Computed values

SevenNet-0+D3(BJ) (machine-learned potential) run on Au₂BrF [I4₁md] (remark: doubtful: it relaxed to a cell whose proportions differ from the given one's by over 8%) finished: lowest optical phonon at the zone centre (negative if imaginary) = 41.74 cm⁻¹